Simulation summary

- Cd2Zn3S3Se2 (space group Imm2), neutral Cd vacancy (next to 4 S), calculated in a cell of 30 atoms: r2SCAN (remark: doubtful: the moment doesn't fit the electron count, so bands are partly filled on this k-mesh) total spin moment per cell 1.53 μB, max. atomic spin moment ms 0.184 μB
- Nb4Pt5Sn5 (space group I-4), neutral Sn vacancy (4-fold site), calculated in a cell of 28 atoms: r2SCAN+D3(BJ) (remark: doubtful: the moment doesn't fit the electron count, so bands are partly filled on this k-mesh) total spin moment per cell 1.108 μB, max. atomic spin moment ms 0.156 μB
- Ba3Si2As4 (space group C2/c), Pb dopant on an As site (next to 2 Si), 1 out of 16: r2SCAN total spin moment per cell 1 μB, max. atomic spin moment ms 0.225 μB
- iron trigallide (space group P42/mnm), Hg dopant on a Ga site (3-fold site), 1 out of 24: PBEsol total spin moment per cell 0.926 μB, max. atomic spin moment ms 0.406 μB
- Mg3VO4 (space group Cmmm), Ta dopant on a vanadium site, 1 out of 4: PBEsol+SOC total spin moment per cell 0.070 μB, max. atomic spin moment ms 2.370 μB, largest magnitude of the atomic orbital moment μL 0.105 μB
- wurtzite MgTe (space group P63mc), In substituting for Mg, 1 in 18: PBEsol (remark: doubtful) total spin moment per cell 0.497 μB, max. atomic spin moment ms 0.110 μB
- 3C-SiC (space group F-43m), V substituting for Si, 12.5% V: LDA total spin moment per cell 0.998 μB, max. atomic spin moment ms 0.812 μB
- wurtzite-stannite MgCu2SiS4, Ta dopant on a Mg site, 1 out of 4: r2SCAN total spin moment per cell 1 μB, max. atomic spin moment ms 0.548 μB